WTe₂, two-dimensional structure, +0.8% biaxial strain in its plane by LAK => ionization potential 4.75 eV
RuPdPt₂Ge₂Si₂ (Pm) by PBEsol => density of states within about 0.2 eV of the Fermi level 0.297 states/eV per atom